Task: estimate the HSE06+D3 result for a freestanding sheet of TaS$_{2}$H (space group R3m) (2-layer-thick film).
Answer: electron affinity 3.85 eV

Q: What does HSE06 give for the (010) surface of FeSeS (space group P21/c) (5.5 Å film)?
A: The electron affinity is 3.94 eV.

Q: What does LDA give for the (001) surface of ordered In$_{0.5}$GaAl$_{0.5}$S$_{3}$ (space group C2/c) (film thickness 6.2 Å)?
A: The electron affinity is 4.40 eV.

Q: What does r²SCAN give for Bi substituting for Te in a sheet of TeSe2 (1 in 12) (remark: doubtful: the cells may differ in a second way, such as a distortion that only some of them made, so their differences needn't come from the stated change)?
A: The electron affinity is 4.39 eV.

Task: estimate the r2SCAN+D3(BJ) result for the (11-20) surface of Mg$_{2}$PbS$_{3}$ (space group P-3m1) (film thickness 3.8 Å).
Answer: electron affinity 2.81 eV

Q: What does PBEsol give for the (010) surface of Rb2LiVS4 (space group Fddd) (16.3 Å film)?
A: The electron affinity is 4.11 eV.

Q: What does r2SCAN+D3(BJ)-ATM give for the (010) surface of HfVO$_{4}$ (space group P2/c) (film thickness 10.2 Å)?
A: The electron affinity is 5.32 eV.

Q: What does HISS give for a freestanding sheet of ordered MoSe$_{0.5}$Te$_{1.5}$ (space group Cm) (3-layer-thick film) (remark: doubtful)?
A: The electron affinity is 4.61 eV.

Q: What does HSE06 give for the (110) surface of chalcopyrite lithium aluminum telluride (film thickness 20.2 Å)?
A: The electron affinity is 3.30 eV.

Q: What does r²SCAN give for a thin film exposing the (11-20) face of ordered Mg$_{0.25}$Cd$_{0.5}$Hg$_{0.25}$Te (roughly 9 Å in thickness, outermost Te sites occupied by S)?
A: The electron affinity is 4.34 eV.

Task: estimate the vdW-DF3-opt2 result for a freestanding sheet of La$_{2}$SnI$_{2}$ (space group P-3m1) (3-layer-thick film).
Answer: electron affinity 4.44 eV

Q: What does r²SCAN give for the (11-20) surface of MgCu$_{2}$Se$_{2}$ (space group R-3m) (film thickness 3.9 Å)?
A: The electron affinity is 3.37 eV.

Q: What does HSE06 give for the (100) surface of BaCuPS$_{4}$ (space group I-4) (film thickness 6.8 Å)?
A: The electron affinity is 2.37 eV.

Task: estimate the HISS result for the (11-20) surface of KZnP (space group P6$_{3}$/mmc) (film thickness 10.1 Å).
Answer: electron affinity 2.28 eV

Task: estimate the HSE06 result for the (110) surface of BaAg$_{2}$SiSe$_{2}$Te$_{2}$ (space group Fmm2) (film thickness 3.6 Å).
Answer: electron affinity 3.29 eV

Q: What does HSE06 give for the (11-20) surface of BaSrPBr (space group R3m) (film thickness 4.5 Å)?
A: The electron affinity is 1.71 eV.

Q: What does HSE06 give for the (11-20) surface of MgBeZn2Te4 (space group P3m1) (8.5 Å film)?
A: The electron affinity is 2.77 eV.

Task: estimate the r²SCAN result for the (001) surface of CaPb$_{4}$S$_{5}$ (space group Immm) (film thickness 10.4 Å).
Answer: electron affinity 3.59 eV

Q: What does SG4 give for the (010) surface of HfGeN$_{2}$O (space group Cc) (film thickness 9.3 Å) (remark: doubtful: the cells may differ in a second way, such as a distortion that only some of them made, so their differences needn't come from the stated change)?
A: The electron affinity is 2.56 eV.

Q: What does PBEsol give for the (110) surface of In$_{3}$As$_{2}$Sb (space group Cmc2$_{1}$) (film thickness 8.6 Å)?
A: The electron affinity is 3.91 eV.

Q: What does PBEsol give for the (11-20) surface of SnGe4Se2Te3 (space group R3m) (6.2 Å film) (remark: doubtful: the cell's symmetry or starting geometry may have kept it from a lower structure)?
A: The electron affinity is 4.30 eV.

Task: estimate the HISS result for a freestanding sheet of ordered WS$_{1.5}$Te$_{0.5}$ (space group Cm) (1-layer) (remark: doubtful).
Answer: electron affinity 4.25 eV

Task: estimate the HSE06 result for the (11-20) surface of Li$_{2}$TiN$_{2}$ (space group P-3m1) (film thickness 7.6 Å).
Answer: electron affinity 2.18 eV

Q: What does r²SCAN give for the (100) surface of Rb$_{2}$HOCl (space group P2$_{1}$/m) (film thickness 12.5 Å)?
A: The electron affinity is 0.55 eV.